* antifluorite magnesium silicide, +3% biaxial strain in the (110) plane: PET-OMAD-S (machine-learned potential) total energy per atom referenced to zero strain 13.59 meV atom⁻¹, average in-plane stress (tensile positive) 3.279 GPa
* KSnH (space group #40): GGA-PBEsol theoretical energy gap 0.37 eV